| crystal | functional | remark | Cu-for-Rh substitution energy vs. solid copper and rhodium [eV] |
|---|---|---|---|
| Cu-doped Rh(110) (one substitutional dopant, site 5.2 Å below the surface) | RPBE on rescaled rev-vdW-DF2 geometries | the same calculation in rev-vdW-DF2 missed its lab check on pure metals | 0.25 |